{"formula": "LaAu4Sb", "sg": "F-43m, cubic", "xc": "mBEEF", "formation energy [eV per atom]": -0.55}
{"formula": "TaVSn", "sg": "Imma", "xc": "MACE-MPA-0 (machine-learned potential)", "formation energy [eV per atom]": 0.09}
{"formula": "ordered Zr0.5Ti0.5N", "sg": "Pmma, orthorhombic", "xc": "r2SCAN+D3(BJ)", "formation energy [eV per atom]": -1.86}
{"formula": "LiNaMoS4", "sg": "I-4, tetragonal", "xc": "PBEsol", "formation energy [eV per atom]": -0.75}